* cristobalite-type BAsO4: r²SCAN density 3.62 g/cm^3, energy relative to the most stable decomposition products -50 meV/atom [measured: density = 3.64 g/cm³]
* (C4H8S2)(C2I2) (space group C2/m, #12): r2SCAN+D4 density 2.41 g/cm^3, energy relative to the most stable decomposition products 274 meV/atom
* CaPt(CN)2 (space group Cmcm): PBEsol density 4.74 g/cm^3, electronic density of states at the Fermi level N(EF) 0.07 per eV per atom
* Li2B2S5 (space group Cmcm): PBE density 1.76 g/cm^3, energy relative to the most stable decomposition products 0 meV/atom, cohesive energy 4.17 eV/atom
* PdAu2Bi3 (space group R3m, #160): r²SCAN density 12.68 g/cm^3, energy relative to the most stable decomposition products 68 meV/atom, cohesive energy 3.02 eV/atom, electronic density of states at the Fermi level N(EF) 0.43 per eV per atom
* InN: r²SCAN density 6.83 g/cm^3, energy relative to the most stable decomposition products -70 meV/atom, electronic density of states at the Fermi level N(EF) 0.00 per eV per atom [measured: density = 6.78 g/cm³ (wurtzite)]
* WMo2B2 (space group P4/mbm, #127): r²SCAN density 11.56 g/cm^3, energy relative to the most stable decomposition products 56 meV/atom, cohesive energy 6.69 eV/atom, electronic density of states at the Fermi level N(EF) 0.46 per eV per atom
* As2TeSe2 (space group C2, #5): rev-vdW-DF2 density 5.32 g/cm^3, energy relative to the most stable decomposition products 39 meV/atom
* AgNi(HF2)F4 (space group P-1, #2): r2SCAN+U density 4.23 g/cm^3, energy relative to the most stable decomposition products -4 meV/atom
* HfN (space group P6_3/mmc, #194): r²SCAN density 13.75 g/cm^3, cohesive energy 7.49 eV/atom, electronic density of states at the Fermi level N(EF) 0.099 per eV per atom [measured: HfN (Fm-3m): density = 13840 kg/m³; HfN (NaCl type, Fm-3m): cohesive energy = 7.99 eV per atom]
* Hf4NiAl2 (space group Cmmm, #65): r²SCAN density 10.87 g/cm^3, energy relative to the most stable decomposition products 91 meV/atom, cohesive energy 5.69 eV/atom, electronic density of states at the Fermi level N(EF) 0.94 per eV per atom
* PNH3Br3 (space group C2/m, #12): r2SCAN+D4 density 2.94 g/cm^3
* AgBiO3 (space group Im-3, #204): r²SCAN density 8.58 g/cm^3, energy relative to the most stable decomposition products 37 meV/atom, cohesive energy 3.42 eV/atom, electronic density of states at the Fermi level N(EF) 0.39 per eV per atom [measured: AgBiO3 (ilmenite-type, R-3): density = 8.18 g/cm³ (296 K, from unit cell, neutron powder diffraction)]
* BaAuF5 (space group Cmme): r²SCAN density 6.03 g/cm^3, energy relative to the most stable decomposition products 89 meV/atom, cohesive energy 3.87 eV/atom
* AcBC2N2 (space group P-1): r²SCAN density 5.22 g/cm^3, energy relative to the most stable decomposition products 498 meV/atom, cohesive energy 6.25 eV/atom
* AgUF6 (space group R-3): r2SCAN+U density 5.40 g/cm^3, energy relative to the most stable decomposition products 9 meV/atom